{"compound": "monoclinic MgCdCuO3", "space_group": "Cm", "method": "MACE-MPA-0 (machine-learned potential)", "formation energy per atom [eV per atom]": -1.44}
{"compound": "trigonal PdInSn2", "space_group": "P-3m1", "method": "DFT-PBE", "remark": "doubtful: it includes the strain energy of another functional's geometry", "formation energy per atom [eV per atom]": -0.25}
{"compound": "WVSe2S2", "system": "ultrathin sheet", "method": "PET-OMat-S (machine-learned potential)", "formation energy per atom [eV per atom]": -0.76}
{"compound": "monoclinic HfZrTi4N6", "space_group": "C2", "method": "DFT (LDA)", "formation energy per atom [eV per atom]": -2.38}
{"compound": "NiZnGa4", "space_group": "C2/m", "method": "DFT-PBEsol", "formation energy per atom [eV per atom]": -0.17}
{"compound": "ordered Sn0.5Ge0.5Te0.5Se0.5", "system": "ultrathin sheet", "method": "DFT-PBEsol", "formation energy per atom [eV per atom]": -0.13}
{"compound": "tetragonal Al3Sn", "space_group": "I4/mmm", "method": "PET-OMAD-S (machine-learned potential)", "formation energy per atom [eV per atom]": 0.13}
{"compound": "Sb2SeSI2", "space_group": "Pmc21", "method": "PBE+D3(BJ)", "formation energy per atom [eV per atom]": -0.51}
{"compound": "monoclinic ScAlIn2O6", "space_group": "Cm", "method": "SCAN", "formation energy per atom [eV per atom]": -2.61}
{"compound": "Pd4S", "space_group": "P-421c", "method": "PET-MAD-S 1.6 (machine-learned potential)", "formation energy per atom [eV per atom]": -0.24, "observed": "formation enthalpy = -16.5 kcal/mol (298 K)"}
{"compound": "CdZn3O4", "space_group": "P3m1", "method": "DFT-PBE", "formation energy per atom [eV per atom]": -1.28}
{"compound": "monoclinic Y4HfTi2SnO14", "space_group": "C2/m", "method": "TPSS", "formation energy per atom [eV per atom]": -3.28}
{"compound": "tetragonal Ru4RhCoAl6", "space_group": "P4mm", "method": "DFT-PBEsol", "formation energy per atom [eV per atom]": -0.70}
{"compound": "trigonal Zr2AlRu3", "space_group": "P-3m1", "method": "AM05", "remark": "doubtful: it includes the strain energy of another functional's geometry", "formation energy per atom [eV per atom]": -0.66}
{"compound": "rhombohedral GeSb2Te4", "space_group": "R3m", "method": "DFT (LDA)", "remark": "doubtful: it includes the strain energy of another functional's geometry", "formation energy per atom [eV per atom]": -0.08, "observed": "GeSb2Te4 (phase not stated): formation enthalpy = -92 kJ/mol"}
{"compound": "Nb4Ag3Al6Si3", "space_group": "Pmm2", "method": "DFT-PBE", "formation energy per atom [eV per atom]": -0.21}
{"compound": "orthorhombic Pb2LaNbS3O3", "space_group": "Pmm2", "method": "DFT-PBE", "remark": "doubtful: it includes the strain energy of another functional's geometry", "formation energy per atom [eV per atom]": -1.58}
{"compound": "HfSSe", "space_group": "P3m1", "system": "sheet, 1 layer", "method": "DFT-r2SCAN", "remark": "doubtful: it includes the strain energy of another functional's geometry", "formation energy per atom [eV per atom]": -1.68}
{"compound": "monoclinic TaMoSe4", "space_group": "Cm", "system": "ultrathin sheet, number of layers: 1", "method": "PBE+D3(BJ)", "formation energy per atom [eV per atom]": -0.61}
{"compound": "orthorhombic Ag3CuAu2In2", "space_group": "Pmm2", "method": "DFT-PBEsol", "formation energy per atom [eV per atom]": 0.03}
{"compound": "Ti3GeO8", "space_group": "Imm2", "method": "DFT-PBE", "remark": "doubtful: it includes the strain energy of another functional's geometry", "formation energy per atom [eV per atom]": -2.59}
{"compound": "hexagonal InTe", "space_group": "P63/mmc", "method": "PET-OMAD-S (machine-learned potential)", "remark": "doubtful: it includes the strain energy of another functional's geometry", "formation energy per atom [eV per atom]": -0.28, "observed": "InTe (I4/mcm): formation enthalpy = -17.2 kcal/mol (298 K)"}
{"compound": "Li4Zn4As3P", "space_group": "P-43m", "method": "DFT-PBE", "formation energy per atom [eV per atom]": -0.53}
{"compound": "tetragonal Hf2ZrSnSi4O16", "space_group": "P-4m2", "method": "SevenNet-0 (machine-learned potential)", "formation energy per atom [eV per atom]": -2.92}
{"compound": "rhombohedral ScSbSeTe2", "space_group": "R3m", "system": "ultrathin sheet, number of layers: 1", "method": "DFT (LDA)", "remark": "doubtful: it includes the strain energy of another functional's geometry", "formation energy per atom [eV per atom]": -0.63}
{"compound": "monoclinic Si5C3SnGe", "space_group": "Cm", "method": "DFT-r2SCAN", "remark": "doubtful: it includes the strain energy of another functional's geometry", "formation energy per atom [eV per atom]": 0.26}
{"compound": "Co2P", "space_group": "P-62m", "method": "LAK", "remark": "doubtful: it includes the strain energy of another functional's geometry", "formation energy per atom [eV per atom]": -0.22, "observed": "Co2P (Pnma): formation enthalpy = -196 kJ/mol (298 K)"}
{"compound": "trigonal Cs3As2I9", "space_group": "P-3m1", "method": "DFT-r2SCAN", "formation energy per atom [eV per atom]": -1.09}
{"compound": "orthorhombic YSc2AlN4", "space_group": "Cmmm", "method": "DFT (LDA)", "remark": "doubtful: it includes the strain energy of another functional's geometry", "formation energy per atom [eV per atom]": -1.94}
{"compound": "Sc2InCu3O6", "space_group": "C2/m", "method": "DFT-r2SCAN", "formation energy per atom [eV per atom]": -2.16}
{"compound": "Sc2AlAs3", "space_group": "Immm", "method": "PET-OMat-S (machine-learned potential)", "formation energy per atom [eV per atom]": -0.90}
{"compound": "monoclinic Sc4AlInN6", "space_group": "C2", "method": "DFT-PBE", "formation energy per atom [eV per atom]": -1.32}